First-principles data

trigonal MgZnO2 in P3m1, trigonal, (11-20) surface plane, 6.5 Å film / DFT-PBEsol / surface energy: 1.23 J m-2
hexagonal AgAl in P-6m2, hexagonal, (11-20) surface plane, 8.9 Å film / EAM (force field) / surface energy: 1.12 J m-2
chalcopyrite InGaP2, (110) surface plane, 4.0 Å film / DFT-PBE (remark: doubtful: it includes the strain energy of another functional's geometry) / surface energy: 0.51 J m-2
Ag3SnP7 in P21/m, (010) surface, 16.5 Å film / DFT-PBEsol / surface energy: 0.98 J m-2
alpha′-CoFe, (110) surface plane, 6.0 Å film / DFT-PBE / surface energy: 2.34 J m-2
delafossite PdCoO2 in R-3m, rhombohedral, (11-20) surface plane, 4.3 Å film / PET-OMat-S (machine-learned potential) / surface energy: 1.26 J m-2
wurtzite AlP, (10-10) surface plane, 10.0 Å film / PET-OMat-S (machine-learned potential) / surface energy: 0.79 J m-2
orthorhombic BaCa2F6 in Immm, orthorhombic, (010) surface plane, 11.7 Å film / PBE+D3 (remark: doubtful: it includes the strain energy of another functional's geometry) / surface energy: 0.96 J m-2
orthorhombic Ni2Ge in Pnma, orthorhombic, (010) surface plane, 7.7 Å film / PET-OMat-S (machine-learned potential) / surface energy: 1.57 J m-2
B3 BeTe, (110) surface plane, 6.0 Å film / DFT-PBE (remark: doubtful: it includes the strain energy of another functional's geometry) / surface energy: 0.43 J m-2
orthorhombic Pt3Au2Ag in Amm2, orthorhombic, (010) surface plane, 8.3 Å film / DFT-PBEsol / surface energy: 1.74 J m-2
orthorhombic NbMo in Cmmm, orthorhombic, (100) surface plane, 8.1 Å film / DFT-PBEsol (remark: doubtful: it includes the strain energy of another functional's geometry) / surface energy: 3.27 J m-2
trigonal InAlPSb in P3m1, trigonal, (11-20) surface plane, 8.5 Å film / r2SCAN+D3(BJ) (remark: doubtful: it includes the strain energy of another functional's geometry) / surface energy: 0.44 J m-2
Mg4TeSe3 in R3m, (11-20) surface, 4.3 Å film / PET-OMAD-S (machine-learned potential) / surface energy: 0.36 J m-2
β′-CuZn, (110) surface plane, 6.2 Å film / DFT-PBE (remark: doubtful: it includes the strain energy of another functional's geometry) / surface energy: 1.46 J m-2
CsCl-type HfRu, (110) surface plane, 13.6 Å film / DFT-PBEsol / surface energy: 2.57 J m-2
trigonal HfTiVN3 in P3m1, trigonal, (11-20) surface plane, 6.1 Å film / r2SCAN+rVV10 (remark: doubtful: it includes the strain energy of another functional's geometry) / surface energy: 2.92 J m-2
cubic LiAgTe in F-43m, cubic, (110) surface plane, 11.5 Å film / DFT-PBEsol / surface energy: 0.30 J m-2
AlN in F-43m, (110) surface, 15.5 Å film / PBE+D3 (remark: doubtful: it includes the strain energy of another functional's geometry) / surface energy: 2.62 J m-2
GeSnO4 in Cmmm, (100) surface, 9.8 Å film / DFT-PBEsol (remark: doubtful: it includes the strain energy of another functional's geometry) / surface energy: 1.24 J m-2
hexagonal Ta2ZrN3 in P-62m, hexagonal, (10-10) surface plane, 13.7 Å film / DFT-r2SCAN / surface energy: 3.02 J m-2
cubic W in Im-3m, cubic, (110) surface plane, 9.0 Å film / spline MEAM (force field) / surface energy: 2.92 J m-2; vs measured: W (Im-3m): mean surface energy = 2.9 J/m² (crystal-vapor)
CuAu-type PtNi, (110) surface plane, 7.6 Å film / MEAM (force field) / surface energy: 2.18 J m-2
columbite TiO2, (010) surface plane, 5.5 Å film / DFT-PBEsol / surface energy: 0.97 J m-2; vs measured: TiO2 (rutile, P42/mnm): mean surface energy = 2.2 J/m² (anhydrous surface)